{"formula": "gaseous TiCpH(OMe)2", "xc": "PBE0-D3(BJ)", "shortest Ti-C bond length (center to ligand) [Å]": 2.350, "longest Ti–C coordination distance at the Ti center [Å]": 2.367, "Ti-H internuclear separation (center-ligand) [Å]": 1.690, "Ti-O internuclear separation (center-ligand) [Å]": 1.784, "intrinsic atomic orbital (IAO) charge of the central Ti atom [e]": 1.25, "net atomic charge of the central titanium atom by Bader partitioning [e]": 2.03}
{"formula": "gaseous TiCp2Et2", "xc": "PBE0-D3(BJ)", "shortest Ti-C bond length (center to ligand) [Å]": 2.168, "longest Ti–C coordination distance at the Ti center [Å]": 2.422, "intrinsic atomic orbital (IAO) charge of the central Ti atom [e]": 1.24, "net atomic charge of the central titanium atom by Bader partitioning [e]": 1.80}
{"formula": "gaseous TiCp2(NEt2)2", "xc": "PBE0-D3(BJ)", "shortest Ti-C bond length (center to ligand) [Å]": 2.426, "longest Ti–C coordination distance at the Ti center [Å]": 2.498, "Ti-N internuclear separation (center-ligand) [Å]": 1.979, "intrinsic atomic orbital (IAO) charge of the central Ti atom [e]": 1.27, "net atomic charge of the central titanium atom by Bader partitioning [e]": 1.96}
{"formula": "gaseous TiCp(OMe)3⁺", "case": "doublet, cation of: (cyclopentadienyl)trimethoxotitanium", "xc": "ωB97X-D3(BJ)", "minimum Ti–C distance between central atom and ligand [Å]": 2.399, "center-to-ligand d_max(Ti–C) [Å]": 2.871, "minimum Ti–O distance between central atom and ligand [Å]": 1.741, "center-to-ligand d_max(Ti–O) [Å]": 1.758, "min ∠(Cp–Ti–O) [deg]": 101, "largest cyclopentadienyl–Ti–O angle [deg]": 126}
{"formula": "gaseous Ti(MeCp)Cl3⁺", "case": "doublet, cation of: trichloro(methylcyclopentadienyl)titanium", "xc": "ωB97X-D3(BJ)", "minimum Ti–C distance between central atom and ligand [Å]": 2.419, "center-to-ligand d_max(Ti–C) [Å]": 2.465, "minimum Ti–Cl distance between central atom and ligand [Å]": 2.147, "center-to-ligand d_max(Ti–Cl) [Å]": 2.154, "smallest Cl–Ti–Cl valence angle [deg]": 104, "max. bond angle Cl-Ti-Cl [deg]": 108}
{"formula": "gaseous TiCpH2⁺", "case": "triplet, rearranged, cation of: (cyclopentadienyl)dihydridotitanium", "xc": "ωB97X-D3(BJ)", "minimum internuclear distance r_min(Ti–C) [Å]": 2.267, "minimum internuclear distance r_min(Ti–H) [Å]": 2.106}